* COOH adsorbate on Ir(111) precovered with acetylacetonate (acac) at an areal density of 1.9 nm⁻², 1.61 nm² cell, acac: acetylacetonate: optB88-vdW//rev-vdW-DF2 (remark: the same calculation in rev-vdW-DF2 missed its lab check on clean surfaces) formation energy (against H2O(g), CH4(g) and H2(g)) 0.74 eV
* atomic O adsorbed on Al/Ru-terminated RuAl(110): r2SCAN+rVV10//rev-vdW-DF2 (remark: the same calculation in rev-vdW-DF2 missed its lab check; the slab's lower magnetic state isn't used) formation energy (against H2O(g) and H2(g)) -0.86 eV
* V_As near the Al₂O₃/InAs(001) interface (In-terminated InAs), 2.0 Å into the InAs from interface 1, the upper cation-terminated (001) face of InAs against Al2O3, at a site bonded to 4 In, Fermi level at the VBM of InAs, against grey As: r2SCAN (remark: one site in one model; includes a wider rearrangement of the stack; not checked against measurements) formation energy (charge -2) 4.18 eV
* interstitial oxygen near the interface between amorphous HfO₂ and the underlying amorphous InGaZnO₄, 3.8 Å into the amorphous HfO2 from interface 1, bonded to 3 Hf at charge +2, bonded to 1 Ga + 2 Hf + 1 In at charge -2, Fermi level at the VBM of amorphous InGaZnO4, against O2 molecules: r2SCAN (remark: one site in one model; its depth differs with its charge; not checked against measurements) formation energy (charge -2) 2.69 eV
* atomic H adsorbed on Al-terminated θ-CuAl2(001) precovered with 16.4 H per nm², lateral cell area: 1.46 nm²: RPBE//rev-vdW-DF2 (remark: the same calculation in rev-vdW-DF2 missed its lab check on clean surfaces; the surface itself rearranges; the search may have missed a lower arrangement of the layer; may include a further rebuilding of the surface) formation energy (against H2(g)) 0.19 eV, change in adsorption energy from the clean surface (positive if weaker) 0.22 eV
* CHCHC(ads) on O-precovered Ru(0001) with an O areal density of 9.8 × 10^14 cm⁻², lateral cell area: 1.02 nm²: RPBE//rev-vdW-DF2 (remark: the same calculation in rev-vdW-DF2 missed its lab check on clean surfaces) formation energy (against CH4(g) and H2(g)) 5.12 eV, change in adsorption energy from the clean surface (positive if weaker) 1.43 eV
* Al(CH₃)₂ on Al/Ni-terminated NiAl(110) in the presence of preadsorbed nickel (22.4 × 10¹⁴ atoms/cm²), lateral cell area: 0.94 nm²: optB88-vdW//rev-vdW-DF2 (remark: the same calculation in rev-vdW-DF2 missed its lab check on clean surfaces; an adsorbed state may be short-lived) formation energy (against Al(s), CH4(g) and H2(g)) -0.71 eV, change in adsorption energy from the clean surface (positive if weaker) -0.78 eV
* V_In near the Al₂O₃/In₀.₅Ga₀.₅As(001) interface (As-terminated In₀.₅Ga₀.₅As), 2.3 Å into the In0.5Ga0.5As from interface 2, the lower As-terminated (001) face of In0.5Ga0.5As against Al2O3, at a site bonded to 4 As, Fermi level at the VBM of In0.5Ga0.5As, against tetragonal In: HSE06 (remark: one site in one model; includes a wider rearrangement of the stack; a hybrid's energy for a metal is a doubtful reference; not checked against measurements) formation energy (charge -2) 3.72 eV, formation energy (charge -3) 4.98 eV
* Ni(CH2CHCH2)Cp adsorbed on Ni/Si-terminated NiSi(111) precovered with 1.9 (Cp) per nm², lateral cell area: 1.54 nm²: RPBE//rev-vdW-DF2 (remark: the same calculation in rev-vdW-DF2 missed its lab check on clean surfaces) formation energy (against Ni(CH2CHCH2)Cp(g)) -0.22 eV
* interstitial hydrogen near the interface between amorphous Al₂O₃ and the underlying amorphous Si₃N₄, z = 1.1 Å into a-Si₃N₄ (z = 0 at interface 2), nearest bonded atoms 1 O at q = +1, 1 Al and 1 Si at q = -1, ε_F = ε_VBM of a-Si₃N₄, μ set by molecular H₂: HSE06 (remark: one site in one model; not checked against measurements) formation energy (charge 0) 1.53 eV, formation energy (charge -1) 2.60 eV
* Ge interstitial near the interface between HfO₂/SiO₂ and Si₀.₇₅Ge₀.₂₅(001) strained to Si, 7.0 Å into the Si0.75Ge0.25 from interface 4, the lower (001) face of Si0.75Ge0.25 against SiO2, bonded to 2 Ge + 4 Si at charge +2, bonded to 3 Si at charge -2, Fermi level at the VBM of Si0.75Ge0.25, against Ge: HISS (remark: one site in one model; not checked against measurements) formation energy (charge +2) 3.43 eV, formation energy (charge +1) 4.07 eV, formation energy (charge 0) 4.29 eV, formation energy (charge -1) 5.46 eV
* substitutional Sb at the Si site near the interface between SiO₂ and the polar faces of 4H-SiC, 1.3 Å into the 4H-SiC from interface 2, the C face, (000-1), of 4H-SiC against SiO2, at a site bonded to 4 C, Fermi level at the VBM of 4H-SiC, against rhombohedral Sb and Si: HSE06 (remark: one site in one model; not checked against measurements) formation energy (charge +1) 1.97 eV, formation energy (charge 0) 5.70 eV
* CH₂CH₂I adsorbed on Rh(111) precovered with hexafluoroacetylacetonate at 1.3 per nm², 1.57 nm² cell, hfac: hexafluoroacetylacetonate: RPBE//rev-vdW-DF2 (remark: the same calculation in rev-vdW-DF2 missed its lab check on clean surfaces; an adsorbed state may be short-lived) formation energy (against CH4(g), HI(g) and H2(g)) 1.83 eV
* Si on Al's site near the interface of Al2O3 on Si(001), 3.6 Å into the amorphous Al2O3 from interface 2, the lower (001) face of Si against Al2O3, at a site bonded to 4 O, Fermi level at the VBM of Si, against Si and fcc Al: HSE06 (remark: one site in one model; includes a wider rearrangement of the stack; a hybrid's energy for a metal is a doubtful reference; not checked against measurements) formation energy (charge +1) -0.57 eV